DFT results

When the silver tantalum molybdenum sulfide AgTaMoS4 in Cmcm is calculated with r2SCAN+rVV10, the density is 6.37 g/cm³, the energy above competing phases is 15 meV/atom and the cohesive energy is 5.19 eV/atom.